Simulation summary

Within DFT (r2SCAN), CuGaSeTe (I2_12_12_1) (biaxially strained by +0.8% in the (100) plane) is found to have a mean atomic volume of 24.7 A^3/atom.
Within DFT (r2SCAN), V6PtCd (Pm-3) (remark: doubtful) is found to have a ρ(300 K) of 140.7 micro-ohm cm.